| formula | symmetry | system | theory | remark | result |
|---|---|---|---|---|---|
| wurtzite AlN with La on 8.33% of the cation sites | - | (0001) film at -1% biaxial strain, one quasi-random Al44La4N48 cell, lowest unconstrained path found for polarization reversal in 48 formula units | HSE06 on r²SCAN+rVV10 geometries | - | calculated band gap (at the transition state) 4.1 eV |
| Au | Fm-3m | in shear on (111) along [-1-12], other stresses relaxed | PBEsol | the same calculation in r2SCAN missed its lab check; in r2SCAN an instability sets in before the peak | ideal shear strength (first peak of the true stress) 2.72 GPa |
| WSi2 | I4/mmm | slip by [100] on (011), between atomic planes 1.00 Å apart, under 3% tensile strain along the plane's normal, counting the work against that constant stress | RPBE on r²SCAN geometries | not checked against measurements | unstable stacking fault energy (relaxed only along the normal) 1307 mJ/m² |
| gaseous AsH2(OEt)⁻ | - | doublet, anion of: ethoxyarsine | ωB97X-D3(BJ) | the ion is at best metastable | zero-point energy 2.238 eV |
| amorphous oxide with a metal composition of In:Ga:Zn = 2:1:2 | - | O atom (neighbours Ga at 1.93 Å (which has 5 O), Zn at 1.98 Å (5 O), Zn at 2.00 Å (4 O), In at 2.13 Å (6 O)), defect-free, quenched sample 2, 1 eV broadening, energy scale calibrated to ZnO's measured peak | r²SCAN with a full core hole | not checked against measurements; a learned potential made the glass | peak cross-section of the O K-edge absorption (1st of 3 peaks) 1.11 Mb; peak cross-section of the O K-edge absorption (2nd of 3 peaks) 0.82 Mb; peak cross-section of the O K-edge absorption (3rd of 3 peaks) 0.69 Mb |
| elementary step CHCCHC* + O* → CCHCC* + OH* on Co(0001) | - | - | harmonic transition-state theory on RPBE//rev-vdW-DF2 | - | log10 of the forward rate constant in s⁻¹ (200 °C, per site at unit coverages) -2.2; log10 of the forward rate constant in s⁻¹ (300 °C, per site at unit coverages) 0.5; log10 of the forward rate constant in s⁻¹ (400 °C, per site at unit coverages) 2.5; log10 of the backward rate constant in s⁻¹ (300 °C, per site at unit coverages) 5.8 |
| Ni(tmeda)Cl2 adsorbed on Ni/Si-terminated NiSi(111) precovered with 2.6 H per nm² | - | 1.54 nm² cell, tmeda: tetramethylethylenediamine | optB88-vdW//rev-vdW-DF2 | the same calculation in rev-vdW-DF2 missed its lab check on clean surfaces; an adsorbed state may be short-lived | adsorption energy (negative if bound) -1.97 eV |
| α-cristobalite SiO2(101) surface with 4.9 single silanol groups per nm² | - | surface O atom (bonded to H and Si, and to Al of the adsorbate; 0.1 Å below the adsorbate-free surface's top heavy atom) beside the adsorbed product of the step O-AlEt2* + H2O → O-AlEt(OH)* + C2H6 (earlier: AlEt3 monomer binds at O-H and loses Et as C2H6), coverage 0.61 per nm² | HSE06 ΔSCF on r²SCAN+rVV10 geometries | its lab check passed, but had no case like this; the product may have lower forms | core-level O 1s binding energy (from the vacuum level of the adsorbate-free surface, calibrated to one measured line) 539.99 eV; core-level O 1s binding-energy shift (relative to the substrate's own line) 2.04 eV |
| neutral Cl atom interacting with a neutral Ca atom in vacuum | - | lowest electronic state found, spin-unrestricted | scalar-relativistic r²SCAN | spin-contaminated, so the true ground state's may differ | net number of unpaired spins (0.15 Å apart) 1; net number of unpaired spins (0.25 Å apart) 1; net number of unpaired spins (0.5 Å apart) 1; net number of unpaired spins (0.7 Å apart) 1 |
| clean (0001) surface of ruthenium | - | tetrakis(tert-butoxo)hafnium adsorbed on a full inhibitor layer of butanethiol (bound by BuSH → C4H9S* + ½ H2; 5.7 per nm²), 1.57 nm² cell | r²SCAN+rVV10 | - | shortest distance from the molecule's H to an inhibitor's H 2.32 Å; height of the precursor's Hf above the undisturbed layer's top heavy atom 3.8 Å; net Bader charge of the adsorbed molecule 0.02 e |
| unsupported MgO(100) film (NaCl structure, Fm-3m, 8 cation layers) | - | 2×2 cell, with 4 HF taken up on each face per 35 Å² cell | r²SCAN+rVV10 | not checked against measurements; it may have no barrier to the lower form; sensitive to the arrangement of H; only metastable | magnitude of the difference between its faces' vacuum levels 2.37 eV; change in ionisation energy from the bare film (from the bulk band edge, mean of both faces) 2.07 eV |
| gas-phase reaction Mo(CH2CHCH2)Cp(CO)2 → Mo(CH2CHCH2)(CO)2 + Cp | - | - | rev-vdW-DF2//PBE0-D3(BJ) | not checked against measurements; a ground state's spin is unsure | reaction enthalpy at 298 K 459.4 kJ/mol |
| SiBrCH3* → SiCH3* + Br* on the Si-terminated NbSi2(10-12) surface | - | - | RPBE//rev-vdW-DF2 | the saddle has no imaginary mode on a rigid slab; the surface itself rearranges | activation barrier from the adsorbed reactant 0.21 eV |
| gas-phase reaction SiMe3(NC4H8) + HF → SiMe2F(NC4H8) + CH4 | - | NC4H8: pyrrolidino | transition-state theory on PBE0-D3(BJ) | not checked against measurements; the barrier from the reactants' complex may be much higher | log10 of the rate per molecule in s⁻¹ under 100 Pa of the co-reactant (200 °C) -11.5; log10 of the rate per molecule in s⁻¹ under 100 Pa of the co-reactant (300 °C) -9.2; log10 of the rate per molecule in s⁻¹ under 100 Pa of the co-reactant (400 °C) -7.5 |
| RuAl | Pm-3m | randomly placed S atoms on Al sites, 2.8 per 100 lattice sites, or 6% of the Al sites, atoms at rest, averaged over directions | r²SCAN + Kubo-Greenwood on PBEsol geometries | not checked against measurements | residual resistivity 9.4 μΩ cm; residual resistivity per defect concentration 3.3 μΩ cm per % of sites |
| C54 TiSi2 | Fddd | Be on Ti's site | PBEsol | not checked against measurements | relaxation volume -2.7 Å³; slope of the formation energy with tensile biaxial strain in the (001) plane 62 meV/%; slope of the formation energy with tensile strain under uniaxial stress along [100] 54 meV/% |